- CClI + Br channel of gas-phase CClBrI dissociation: ωB97M-V//ωB97X-D3(BJ) (remark: not checked against measurements) bond dissociation energy at 0 K 2.30 eV
- the gas-phase dissociation P(OH)3 → P(OH)2 + OH: r2SCAN-D4//ωB97X-D3(BJ) (remark: not checked against measurements) bond dissociation energy at 0 K 4.31 eV
- the gas-phase dissociation GeHFCl2 → GeFCl2 + H: ωB97M-V//ωB97X-D3(BJ) (remark: not checked against measurements) bond dissociation energy at 0 K 3.37 eV
- gas-phase dissociation SiCl3(NHMe) → SiCl3 + NHMe: PBE0-D3(BJ)//ωB97X-D3(BJ) (remark: not checked against measurements) bond dissociation energy at 0 K 4.22 eV
- MoF₃(NH₂) + F channel of gas-phase MoF₄(NH₂) dissociation: ωB97M-V//ωB97X-D3(BJ) (remark: not checked against measurements) bond dissociation energy at 0 K 4.54 eV
- the gas-phase dissociation OSiMe3 → SiMe3 + O, parent molecule: trimethylsiloxyl radical: CCSD(T)//ωB97X-D3(BJ) (remark: not checked against measurements) bond dissociation energy at 0 K 4.90 eV
- HfO + Cl channel of gas-phase HfOCl dissociation: ωB97M-V//ωB97X-D3(BJ) (remark: not checked against measurements) bond dissociation energy at 0 K 4.17 eV
- CHFI + Cl channel of gas-phase CHFClI dissociation: B2GP-PLYP-D3(BJ)//ωB97X-D3(BJ) (remark: not checked against measurements) bond dissociation energy at 0 K 3.33 eV